compound & space group & case & method & remark & average volume per atom [Å3/atom] \\
\hline
TiSi2O6 & C222, no. 21 & - & PBE & - & 16 \\
W3O5Se4 & Amm2 & at 2 GPa & LDA & doubtful: the cell isn't fully relaxed & 20 \\
TiGeSiO6 & P2 & -1.2% uniaxial strain along [001] & rigid-ion Morse (force field) & - & 17 \\
NaLi2Bi3S6 & C2/m & -1.5% biaxial strain in the (010) plane & r2SCAN & - & 22 \\